{"formula": "reaction Al(C2H5)2(EtCp)* → Al(C2H5)2* + (EtCp)* on Al/Ru-terminated RuAl(110)", "xc": "harmonic transition-state theory on r2SCAN+rVV10//rev-vdW-DF2", "remark": "the same calculation in rev-vdW-DF2 missed its lab check on barriers; an adsorbate's ring lies on the surface, and has nearly left its metal; the slab's lower magnetic state isn't used", "log10 of the forward rate constant in s⁻¹ (200 °C)": 11.2, "log10 of the forward rate constant in s⁻¹ (300 °C)": 11.8, "log10 of the forward rate constant in s⁻¹ (400 °C)": 12.1}